Calculated properties

crystal  symmetry  case  method  remark  result
ZnZr₄Hf  P4/mmm  (110) slab, d_slab = 6.6 Å  optB88-vdW  -  density of states within about 0.2 eV of the Fermi level 1.395 states/eV per atom
NiCoRu₂Ge₄  Cm  -  r2SCAN  -  density of states within about 0.2 eV of the Fermi level 0.463 states/eV per atom
Sn₂Au₂Ba  P4/nmm  -  PBEsol  doubtful  density of states within about 0.2 eV of the Fermi level 0.489 states/eV per atom
Zr₄BTe₄  C2/m  -  HSE06  -  density of states within about 0.2 eV of the Fermi level 0.245 states/eV per atom
BaAgF6  C2/m  (010) surface, 11.5 Å film  MS-PBEl  -  density of states within about 0.2 eV of the Fermi level 0.377 states/eV per atom
Cu₂NiSr  R3̄m  (112̄0) slab, d_slab = 4.1 Å  TM  -  density of states within about 0.2 eV of the Fermi level 0.615 states/eV per atom
Ni₄Pd  I4/m  -  r2SCAN  -  density of states within about 0.2 eV of the Fermi level 1.259 states/eV per atom; spin polarisation near the Fermi level -76.26 %; largest spin moment on one atom 0.838 μB
PtSeTe  P21/m  (010) surface, 9.8 Å film  HSE12  -  density of states within about 0.2 eV of the Fermi level 0.190 states/eV per atom